polar o-phase (Pca21) HfO$_2$ containing uncompensated O vacancies at a site concentration of 3.12%, in its most stable orientation for a coherent match to the (001) plane of the polar polymorph under 0% biaxial strain, Hf$_{32}$O$_{62}$ supercell
functional: r2SCAN+rVV10
volume per cation site: 32.95 Å^3
in-plane film stress, averaged over the two in-plane directions (tensile > 0): 0.0 GPa

single V atom on suspended h-BN monolayer with a tetravacancy centred on one N whose 6 edge atoms are each terminated by one H
functional: r2SCAN+rVV10
remark: this method missed its lab check
binding energy at the most stable site, relative to the free atom (positive = bound): 0.70 eV
ΔE$_{TS}$ for atom permeation, referenced to the gas-phase atom: 0.22 eV
ΔE at the most stable site vs. bulk V: 4.21 eV
energy of the penetration transition state referenced to bulk V: 5.13 eV
ΔE$_{min}$ (ref. adatom on pristine sheet): -0.04 eV
energy at the top of the pass-through path measured from the adatom state on the pristine monolayer: 0.89 eV

Ru (P6$_3$/mmc), Zn$_{\mathrm{Ru}}$
functional: PBEsol + defect scattering theory
Tr(Δρ$_0$)/(3c) (c → 0): 6.45 μΩ cm per at.%

Ge(001)-(2×1):H surface, apart from the reacting sites, reaction GeCl2(g) → GeCl2* (addition to dangling bonds; the Ge atom bridges the two sites) at the two atoms of one dimer (bare Ge and bare Ge), surface supercell of 2.56 nm²
functional: RPBE//r2SCAN+rVV10
remark: not checked against measurements; one of the step's bonds has already formed
reactant adsorption energy (negative if bound): -0.19 eV

wurtzite AlN (P63mc), O on N's site next to a vacancy of N, in its lowest form at each charge
functional: r²SCAN
remark: not checked against measurements
lowest eigenvalue of the elastic dipole tensor in charge state 0 (positive for lattice expansion): -6.4 eV
median of the three elastic dipole tensor eigenvalues for the defect with charge 0 (positive when the crystal tends to expand): -3.6 eV
largest eigenvalue of the defect force-dipole tensor at charge 0 (positive when the defect expands the lattice): 8.7 eV

bare Ir(111), surface Ir atom (bonded to 9 Ir, and to C of the adsorbate; 0.1 Å above the adsorbate-free surface's top heavy atom) beside reacted ZnMe2 (split into CH3Zn (on Ir) and CH3 (on Ir)), coverage 0.98 per nm²
functional: r2SCAN on r2SCAN+rVV10 geometries
remark: other products may be lower
ground-state Bader charge of Ir: 0.08 e
q$_{Bader}$(Ir) with the core hole (hole charge included): -0.11 e

a-SiO$_2$ slab with 4.1 surface OH per nm², full inhibitor layer of hexamethyldisilazane (bound by SiMe3(NHSiMe3) + H* → SiC3H9* + SiC3H11N), 1.45 nm² supercell, coverage of 2.8 molecules/nm²
functional: ωB97M-V//r2SCAN+rVV10
remark: r2SCAN+rVV10 missed its lab check on layers' densities and losses; one patch of a glass that a learned potential made; the slab has a lower form
layer-averaged reaction energy per molecule: -0.74 eV
reaction energy of putting back the most weakly held molecule: -0.53 eV

stepped 4H-SiC(000-1) surface with bilayer steps, H-terminated except at the reaction site, reaction SiH3CH3(g) → SiH2CH3* + H* (dissociative adsorption) at two neighbouring atoms of a step's edge (bare Si and bare Si), surface supercell of 2.62 nm²
functional: r2SCAN+rVV10
remark: this method missed its lab check on barriers; a barrierless path may exist; a spin crossing wasn't calculated; its electronic state is in doubt
activation energy from the adsorbed state: 0.08 eV
barrier for the reverse reaction: 2.72 eV
maximum uphill energy along the reaction pathway, from any state to any later one: 0.08 eV

gas-phase reaction TaCl4(NHMe) → TaHCl4 + HN=CH2
functional: ωB97M-V//PBE0-D3(BJ)
remark: not checked against measurements; the saddle lies below the separated products
Δ‡H at 298 K (one step): 179.9 kJ mol⁻¹
G$_{TS}$ − G$_{reactants}$ at 298 K and 1 bar, single step: 185 kJ mol⁻¹
G$_{TS}$ − G$_{reactants}$ at 500 K and 1 bar, single step: 187 kJ mol⁻¹
G$_{TS}$ − G$_{reactants}$ at 700 K and 1 bar, single step: 190 kJ mol⁻¹

gas-phase Cl-loss channel [ZrF$_2$Cl$_2$]⁺ → [ZrF$_2$Cl]⁺ + Cl
functional: ωB97M-V//ωB97X-D3(BJ)
remark: not checked against measurements
E$_{diss}$ at 0 K: 1.51 eV

a-WO$_3$ with 4.1 OH/nm² (W native oxide model), bis(ethylcyclopentadienyl)ruthenium adsorbed on a full inhibitor layer of acetic acid (bound by AcOH + OH* → C2H3O2* + H2O; 3.4 per nm²), less one molecule per cell,, supercell area of 1.46 nm²
functional: optB88-vdW//r2SCAN+rVV10
remark: not checked against measurements; its electronic state is in doubt; one patch of a glass that a learned potential made
adsorption energy of the intact molecule, negative when bound: -1.27 eV

gaseous SnCl2(OH)2⁻, doublet, anion of: dichlorodihydroxotin
functional: ωB97X-D3(BJ)
Sn–Cl interatomic distance (central atom to ligand): 2.514 Å
Sn–O interatomic distance (central atom to ligand): 1.994 Å
angle subtended at Sn by two Cl atoms: 166 °
Cl-Sn-O bond angle (min.): 93 °
largest Cl–Sn–O bond angle: 96 °
angle subtended at Sn by two O atoms: 106 °